Simulation summary

r2SCAN+SOC gives electrons in K3VO2(SO4)2 in P21 (remark: The electrons are so heavy that they may hop rather than move in bands, which the calculation assumes) a thermopower S with 1e+18 carriers/cm³ at 600 K of -862 μV/K, a thermopower S with 1e+19 carriers/cm³ at 600 K of -664 μV/K, a thermopower S with 1e+20 carriers/cm³ at 600 K of -465 μV/K and a thermopower S with 1e+21 carriers/cm³ at 600 K of -268 μV/K.
HSE06+SOC gives hole transport in marcasite-type RuTe₂ in Pnnm a thermopower S with 1e+18 carriers/cm³ at 600 K of 514 μV/K, a thermopower S with 1e+19 carriers/cm³ at 600 K of 318 μV/K, a thermopower S with 1e+20 carriers/cm³ at 600 K of 144 μV/K and a thermopower S with 1e+21 carriers/cm³ at 600 K of 53 μV/K.
r2SCAN+SOC predicts that holes in Li2CdSn in F-43m (remark: The undoped crystal's own electrons and holes change the coefficient by 10 μV/K or more up to 10²⁰ per cm³ at 300 K, up to 10²⁰ at 600 K and up to 10²⁰ at 900 K, and the second set's often at heavier doping and lower temperature too. Those values hang on the overlap, and on giving electrons and holes the same relaxation time. r2SCAN can close a real gap. HSE06 gives these bands no gap) has a thermopower S with 1e+18 carriers/cm³ at 600 K of 34 μV/K, a thermopower S with 1e+19 carriers/cm³ at 600 K of 37 μV/K, a thermopower S with 1e+20 carriers/cm³ at 600 K of 64 μV/K and a thermopower S with 1e+21 carriers/cm³ at 600 K of 37 μV/K.
r2SCAN+SOC predicts that hole transport in scheelite-type VLuO₄ in I4₁/a has a thermopower S with 1e+18 carriers/cm³ at 600 K of 815 μV/K, a thermopower S with 1e+19 carriers/cm³ at 600 K of 617 μV/K, a thermopower S with 1e+20 carriers/cm³ at 600 K of 419 μV/K and a thermopower S with 1e+21 carriers/cm³ at 600 K of 226 μV/K.
HSE06+SOC predicts that hole transport in Li₂SiO₃ in Cmc2₁ has a thermopower S with 1e+18 carriers/cm³ at 600 K of 784 μV/K, a thermopower S with 1e+19 carriers/cm³ at 600 K of 585 μV/K, a thermopower S with 1e+20 carriers/cm³ at 600 K of 388 μV/K and a thermopower S with 1e+21 carriers/cm³ at 600 K of 200 μV/K.
HSE06+SOC predicts that holes in La2SnO5 in Pbam has a thermopower S with 1e+18 carriers/cm³ at 600 K of 736 μV/K, a thermopower S with 1e+19 carriers/cm³ at 600 K of 538 μV/K, a thermopower S with 1e+20 carriers/cm³ at 600 K of 341 μV/K and a thermopower S with 1e+21 carriers/cm³ at 600 K of 157 μV/K.
r2SCAN+SOC predicts that electrons as charge carriers in γ-InSe has a thermopower S with 1e+18 carriers/cm³ at 600 K of -318 μV/K, a thermopower S with 1e+19 carriers/cm³ at 600 K of -143 μV/K and a thermopower S with 1e+20 carriers/cm³ at 600 K of -52 μV/K.
HSE06+SOC predicts that electrons as charge carriers in α-SrGeP₂O₈ has a thermopower S with 1e+18 carriers/cm³ at 600 K of -531 μV/K, a thermopower S with 1e+19 carriers/cm³ at 600 K of -335 μV/K, a thermopower S with 1e+20 carriers/cm³ at 600 K of -159 μV/K and a thermopower S with 1e+21 carriers/cm³ at 600 K of -81 μV/K.
HSE06+SOC predicts that hole transport in Sr₅Ge₂N₆ in C2/c has a thermopower S with 1e+18 carriers/cm³ at 600 K of 682 μV/K, a thermopower S with 1e+19 carriers/cm³ at 600 K of 484 μV/K, a thermopower S with 1e+20 carriers/cm³ at 600 K of 288 μV/K and a thermopower S with 1e+21 carriers/cm³ at 600 K of 109 μV/K.
HSE06+SOC gives electrons in LaWN3 in R3c a thermopower S with 1e+18 carriers/cm³ at 600 K of -694 μV/K, a thermopower S with 1e+19 carriers/cm³ at 600 K of -496 μV/K, a thermopower S with 1e+20 carriers/cm³ at 600 K of -299 μV/K and a thermopower S with 1e+21 carriers/cm³ at 600 K of -120 μV/K.
r2SCAN+SOC predicts that electrons as charge carriers in gamma-MnP₄ (remark: The undoped crystal's own electrons and holes change the coefficient by 10 μV/K or more up to 10¹⁸ per cm³ at 600 K and up to 10²⁰ at 900 K, and the second set's often at heavier doping and lower temperature too. Those values, of which some even have their sign reversed, hang on the gap, and on giving electrons and holes the same relaxation time. r2SCAN usually makes a gap too narrow. HSE06 gives these bands a gap of 1.70 eV) has a thermopower S with 1e+18 carriers/cm³ at 600 K of -490 μV/K, a thermopower S with 1e+19 carriers/cm³ at 600 K of -565 μV/K, a thermopower S with 1e+20 carriers/cm³ at 600 K of -370 μV/K and a thermopower S with 1e+21 carriers/cm³ at 600 K of -168 μV/K.
HSE06+SOC gives electrons in Ag2GeS3 in Cc a thermopower S with 1e+18 carriers/cm³ at 600 K of -379 μV/K, a thermopower S with 1e+19 carriers/cm³ at 600 K of -192 μV/K and a thermopower S with 1e+20 carriers/cm³ at 600 K of -64 μV/K.
r2SCAN+SOC predicts that electrons in TlLuS2 in R-3m has a thermopower S with 1e+18 carriers/cm³ at 600 K of -661 μV/K, a thermopower S with 1e+19 carriers/cm³ at 600 K of -463 μV/K, a thermopower S with 1e+20 carriers/cm³ at 600 K of -268 μV/K and a thermopower S with 1e+21 carriers/cm³ at 600 K of -100 μV/K.
HSE06+SOC gives hole transport in CuCaAsO₄ in Imma a thermopower S with 1e+18 carriers/cm³ at 600 K of 666 μV/K, a thermopower S with 1e+19 carriers/cm³ at 600 K of 468 μV/K, a thermopower S with 1e+20 carriers/cm³ at 600 K of 275 μV/K and a thermopower S with 1e+21 carriers/cm³ at 600 K of 112 μV/K.
HSE06+SOC gives electrons in SiO2 in Ibam a thermopower S with 1e+18 carriers/cm³ at 600 K of -495 μV/K, a thermopower S with 1e+19 carriers/cm³ at 600 K of -300 μV/K and a thermopower S with 1e+20 carriers/cm³ at 600 K of -125 μV/K.
r2SCAN+SOC predicts that hole transport in SnP₂S₆ in R3 has a thermopower S with 1e+18 carriers/cm³ at 600 K of 747 μV/K, a thermopower S with 1e+19 carriers/cm³ at 600 K of 549 μV/K, a thermopower S with 1e+20 carriers/cm³ at 600 K of 352 μV/K and a thermopower S with 1e+21 carriers/cm³ at 600 K of 171 μV/K.
HSE06+SOC predicts that electrons as charge carriers in Bi₂Sr₄O in I4mm has a thermopower S with 1e+18 carriers/cm³ at 600 K of -432 μV/K, a thermopower S with 1e+19 carriers/cm³ at 600 K of -242 μV/K and a thermopower S with 1e+20 carriers/cm³ at 600 K of -106 μV/K.
r2SCAN+SOC predicts that hole transport in SrSiN₂ in P2₁/c has a thermopower S with 1e+18 carriers/cm³ at 600 K of 684 μV/K, a thermopower S with 1e+19 carriers/cm³ at 600 K of 487 μV/K, a thermopower S with 1e+20 carriers/cm³ at 600 K of 294 μV/K and a thermopower S with 1e+21 carriers/cm³ at 600 K of 134 μV/K.
r2SCAN+SOC gives hole transport in ZnBaTe₂O₇ in Ama2 a thermopower S with 1e+18 carriers/cm³ at 600 K of 721 μV/K, a thermopower S with 1e+19 carriers/cm³ at 600 K of 523 μV/K, a thermopower S with 1e+20 carriers/cm³ at 600 K of 326 μV/K and a thermopower S with 1e+21 carriers/cm³ at 600 K of 136 μV/K.
HSE06+SOC predicts that electrons as charge carriers in BiCaO₃ in R3 (remark: The electrons are so heavy that they may hop rather than move in bands, which the calculation assumes) has a thermopower S with 1e+18 carriers/cm³ at 600 K of -812 μV/K, a thermopower S with 1e+19 carriers/cm³ at 600 K of -614 μV/K, a thermopower S with 1e+20 carriers/cm³ at 600 K of -415 μV/K and a thermopower S with 1e+21 carriers/cm³ at 600 K of -214 μV/K.
HSE06+SOC predicts that hole transport in half-Heusler BiPdSc in F4̄3m has a thermopower S with 1e+18 carriers/cm³ at 600 K of 41 μV/K, a thermopower S with 1e+19 carriers/cm³ at 600 K of 146 μV/K, a thermopower S with 1e+20 carriers/cm³ at 600 K of 141 μV/K and a thermopower S with 1e+21 carriers/cm³ at 600 K of 42 μV/K.
r2SCAN+SOC gives electrons as charge carriers in PdCs₂C₂ in P3̄m1 a thermopower S with 1e+18 carriers/cm³ at 600 K of -661 μV/K, a thermopower S with 1e+19 carriers/cm³ at 600 K of -464 μV/K, a thermopower S with 1e+20 carriers/cm³ at 600 K of -278 μV/K and a thermopower S with 1e+21 carriers/cm³ at 600 K of -114 μV/K.
r2SCAN+SOC predicts that hole transport in Sb₃AsS₆ in Pmc2₁ (remark: The undoped crystal's own electrons and holes change the coefficient by 10 μV/K or more up to 10¹⁸ per cm³ at 900 K, and the second set's often at heavier doping and lower temperature too. Those values hang on the gap, and on giving electrons and holes the same relaxation time. r2SCAN usually makes a gap too narrow. HSE06 gives these bands a gap of 1.42 eV) has a thermopower S with 1e+18 carriers/cm³ at 600 K of 698 μV/K, a thermopower S with 1e+19 carriers/cm³ at 600 K of 500 μV/K, a thermopower S with 1e+20 carriers/cm³ at 600 K of 303 μV/K and a thermopower S with 1e+21 carriers/cm³ at 600 K of 118 μV/K.
r2SCAN+SOC gives electrons as charge carriers in Mo₂HfO₈ in P3̄m1 a thermopower S with 1e+18 carriers/cm³ at 600 K of -662 μV/K, a thermopower S with 1e+19 carriers/cm³ at 600 K of -464 μV/K, a thermopower S with 1e+20 carriers/cm³ at 600 K of -273 μV/K and a thermopower S with 1e+21 carriers/cm³ at 600 K of -115 μV/K.